Computed values

r2SCAN predicts that LaYAg2Sn2 in P3m1 has an interband ε2 at 0.5 eV of 4.1, an interband ε2 at 0.75 eV of 15, an interband ε2 at 1 eV of 13, an interband ε2 at 1.25 eV of 18, an interband ε2 at 1.5 eV of 31 and an interband ε2 at 2 eV of 23.
r2SCAN predicts that monoclinic As1 Ni1 Ti2 in P21/m has an interband ε2 at 3 eV of 16 and an interband ε2 at 5 eV of 9.1.
r2SCAN gives orthorhombic Sn1 Sr1 in Cmcm an interband ε2 at 0.5 eV of 7.1, an interband ε2 at 0.75 eV of 7.9, an interband ε2 at 1 eV of 5.8, an interband ε2 at 1.25 eV of 3.9, an interband ε2 at 1.5 eV of 9.3 and an interband ε2 at 2 eV of 20.
r2SCAN gives monoclinic Ag2 Ca5 Sn5 in C2/m an interband ε2 at 3 eV of 15 and an interband ε2 at 5 eV of 4.8.
r2SCAN predicts that tetragonal Cu1 P3 Pd4 Sr2 in P-4m2 has an interband ε2 at 0.5 eV of 31, an interband ε2 at 0.75 eV of 24, an interband ε2 at 1 eV of 22, an interband ε2 at 1.25 eV of 15, an interband ε2 at 1.5 eV of 16 and an interband ε2 at 2 eV of 12.
r2SCAN predicts that tetragonal Ga2 In1 Rh2 in P4/mbm has an interband ε2 at 0.5 eV of 58, an interband ε2 at 0.75 eV of 25, an interband ε2 at 1 eV of 19, an interband ε2 at 1.25 eV of 20, an interband ε2 at 1.5 eV of 18 and an interband ε2 at 2 eV of 17.
r2SCAN gives Sm3Ga in Pm-3m an interband ε2 at 3 eV of 10 and an interband ε2 at 5 eV of 7.6.
r2SCAN predicts that trigonal Ac1 Ba1 P2 Pd2 in P-3m1 has an interband ε2 at 3 eV of 7.3 and an interband ε2 at 5 eV of 7.7.